DFT results

With DFT-r2SCAN, we obtain for RaSrV₄N₈ [#162] a ΔHf of -1.16 eV per atom. Calculations on mercury telluride (HgTe) [#216] with DFT-r2SCAN yield a ΔHf of -0.20 eV per atom. When HgTe (F-43m) is measured, the formation enthalpy is -7.6 kcal/mol (298 K).